First-principles data

r2SCAN+SOC run on (110)-oriented In2NAs surface (Pmc2_1, no. 26), 6.7-Å-thick slab finished: E_vac − E_CBM = 4.3 eV
rVV10 run on Zr3VS8 (R-3m) finished: DOS near EF (about ±0.4 eV) = 0.344 states/eV per atom, spin polarization near the Fermi level = 79.98 %, Hill shear modulus = 16.52 GPa, isotropic Young's modulus in the Voigt–Reuss–Hill (VRH) scheme = 43.32 GPa, elastic constant C11 = 124.4 GPa, elastic constant C12 = 26.32 GPa
r2SCAN+rVV10 run on LaCo2Ga5 (Immm, no. 71) finished: DOS near EF (about ±0.2 eV) = 0.501 states/eV per atom
HSE06 run on ZnGa3Al12 (P4/mmm, no. 123), neutral vacant Ga site (Va_Ga) (site 2 of 2), 32 atoms per supercell, pure elements as reference (remark: doubtful: it includes the strain energy of another functional's geometry) finished: E_f = 0.3 eV
HSE06 run on SrNi3Ge2 (P63/mmc), (10-10) surface, 6.9 Å film finished: DOS near EF (about ±0.2 eV) = 0.510 states/eV per atom
PBEsol run on Cs2CaZn2Se3S (Cm, no. 8) finished: electron effective mass = 0.25 m₀
r2SCAN run on BaCa3Al8 (P3m1), Hf substituting for Ca (next to 12 Al, 3 Ba and 1 Ca), 1 in 9 finished: DOS near EF (about ±0.4 eV) = 0.462 states/eV per atom
r2SCAN+SOC run on Cu2HgGeS3Te (Cm), (010) surface, 11.9 Å film (remark: doubtful: it includes the strain energy of another functional's geometry) finished: γ_surf = 0.4 J m-2
r2SCAN run on LaMnSiN (P4/nmm) finished: a-axis length = 3.835 angstrom, cell length c = 8.676 angstrom
r2SCAN run on IrCo2NiAl4 (R-3m, no. 166), Zn atom occupying an Al lattice site (Zn_Al) (next to 6 Al, 4 Co, 3 Ir and 1 Ni), 1 in every 16 substituted (remark: doubtful: it includes the strain energy of another functional's geometry) finished: substitution energy E_sub = 1.4 eV
HSEsol run on Y2ScGa2 (P4/mbm) finished: DOS near EF (about ±0.4 eV) = 0.669 states/eV per atom
HISS run on (11-20)-oriented In2Ga2STe3 surface (R3m, no. 160), 10.4-Å-thick slab finished: electron work function = 4.6 eV
r2SCAN run on NiPdSn8 (C222, no. 21) finished: mean atomic volume = 23 Å^3/atom
PBEsol run on NaMgSb (P4/nmm), Sn substituting for Sb, 1 in 16 finished: substitution energy E_sub = 1.3 eV
r2SCAN run on TaPt9Cu2 (P4/mmm), Nb substituting for Ta, 1 in 4 finished: substitution energy E_sub = 0.2 eV
PBEsol run on (100)-oriented Re3Ru surface (Imm2, no. 44), 4.1-Å-thick slab finished: electron work function = 4.6 eV